Calculated properties

1. La2Zn7 (Cmcm): DFT (PBE) formation enthalpy -0.29 eV/atom
2. BeK2Cs2P2 (R-3m, #166): hybrid DFT (HSE06) computed VBM–CBM gap 1.67 eV
3. Ba2Tb2C5N10 (Cmcm, #63): hybrid DFT (HSE06) (remark: 4f levels left out) computed lowest direct bandgap 4.11 eV
4. Li4Eu3Sb4 (Immm): DFT (r2SCAN) maximum local moment m_max 6.87 Bohr magnetons, μ_0M 0.89 T, abs(P(E_F)) 82 %, energy of the lowest non-ferromagnetic order relative to the ferromagnetic state 5 meV per magnetic atom